{"formula": "GdCo2B6", "sg": "Immm", "case": "(130) surface", "xc": "r2SCAN meta-GGA", "γ_surf [J/m^2]": 2.12}